Simulation summary

r²SCAN gives PtCu (P-6m2, hexagonal) an E_form of -0.2 eV per atom.
HSE06 predicts that CsPrTeCl2 (Pnma, orthorhombic) (remark: 4f levels left out) has a calculated minimum vertical gap between the valence and conduction bands of 2.62 eV.
an optimally tuned hybrid with spin-orbit coupling predicts that SiTeS (P2_1/c, monoclinic) has a calculated bandgap energy of 3.2 eV.
DD-RSH-CAM, as a correction to r²SCAN predicts that the (011) surface plane of Cs2SnF4 (Pmmn, orthorhombic) has an electron affinity χ calculated with DD-RSH-CAM of -0.14 eV and an IP (DD-RSH-CAM, most stable surface) of 6.96 eV.
r²SCAN+rVV10 gives Cs3AuI2 (Amm2, orthorhombic) an E_form of -1.3 eV per atom.
r²SCAN gives Y2Si4N7 (P1, triclinic) an E_form of -1.5 eV per atom.
r²SCAN predicts that BeZnP4 (P21/c) has a mass density of 3.07 g/cm³, an energy above the convex hull of competing phases of 40 meV/atom and a cohesive energy E_c of 3.47 eV per atom.
r²SCANh predicts that Ag2AlBSe4 (I-4) has an E_form of -0.5 eV per atom.
r²SCAN+U+rVV10 gives the (110) surface of Ni(BF4)F (I-4) a surface energy σ of 0.5 J/m^2.
r²SCAN+U ΔSCF, scaled to measurement predicts that Sr2BN2Cl (Pnma, orthorhombic) has an estimated lowest 4f→5d absorption energy of Ce³⁺ of 3.05 eV.
r²SCAN predicts that LiCu2Mg2Be2Al3S10 (P2_1, monoclinic) has an energy separation to the next conduction band at the CBM of 0.38 eV, a smallest energy separation to the next band among states near the valence band maximum of 0.00 eV, a minimum eigenvalue of the hole effective-mass tensor of 3.73 m_0, an effective hole mass m_h* along the direction of largest mass of 8.54 m_0, an energy separation between the VBM and the opposite-spin valence band edge of 0.00 eV and a splitting between the top two valence bands at the VBM of 0.03 eV.
r²SCAN gives α-disodium disilicate an E_form of -2.7 eV per atom. When it is measured, the formation enthalpy is -589.22 kcal/mol (α, 298 K, form stable above 951 K).
HSE06 gives MgRuN2 (I-42d, tetragonal) a calculated bandgap energy of 0.0 eV.
r²SCAN gives Yb2C (P-3m1, trigonal) a mass density of 8.54 g/cm³, an energy above the convex hull of competing phases of 91 meV/atom, a cohesive energy E_c of 4.00 eV per atom and a DOS at E_F of 1.62 per eV per atom.
r²SCAN gives calcium metaborate (CaB2O4) (P6_3, hexagonal) an E_form of -2.9 eV per atom. Experiment gives CaB2O4 (Pbcn) a formation enthalpy of -2031 kJ/mol, or -3.0071 eV/atom (298 K).
r²SCAN predicts that LaY2Ni2CuSi5Se (Pmmn, orthorhombic) has a mass density of 5.65 g/cm³, an energy above the convex hull of competing phases of 42 meV/atom, a cohesive energy E_c of 5.23 eV per atom and a DOS at E_F of 0.24 per eV per atom.
r²SCAN+rVV10 predicts that a neutral v_Zn center in ZnGa2Ge2Te2S (P-3m1, trigonal) (Zn-rich conditions) has a formation enthalpy of 2.5 eV.
r²SCAN predicts that YSc5N6 (C2/m, monoclinic) has a K_0 of 203 GPa.
HSE06 gives tetragonal perovskite PbVO3 a magnetic moment per atom of 0.0 μB per atom.
revTPSS gives interstitial H in NbGeAs (P4/nmm) a change in total magnetic moment of the cell on adding one H atom of 0.00 Bohr magnetons.
optB88-vdW gives Er9Zr2Co2Ni6Bi11 (C2, monoclinic) a mass density of 10.47 g/cm³, an energy above the convex hull of competing phases of 41 meV/atom and a DOS at E_F of 0.09 per eV per atom.
r²SCAN+rVV10 predicts that Al2TaSe4 (P-3m1) has an area-normalized exfoliation energy of 16.9 meV/Å^2.
r²SCAN gives the (110) surface plane of BeZn2Si3As6 (I-42d, tetragonal) a surface energy σ of 0.8 J/m^2.
r²SCAN predicts that Mg11Zn4TiS16 (P1) has an E_form of -1.4 eV per atom.